Computed values

Task: estimate the DFT-LDA result for Al5P2AsSb2 (R3m).
Answer: conduction-band effective mass 0.35 m₀

Task: estimate the r2SCAN meta-GGA result for orthorhombic B2NP (Pmc21) (remark: doubtful).
Answer: conduction-band effective mass 0.28 m₀

Q: What does GGA-PBEsol give for trigonal SrMg2SbBi (P3m1)?
A: The conduction-band effective mass is 0.29 m₀.

Task: estimate the rVV10 result for As2STeSe (P2/m) (remark: doubtful: the gap is so narrow that the bands may be inverted).
Answer: conduction-band effective mass 0.09 m₀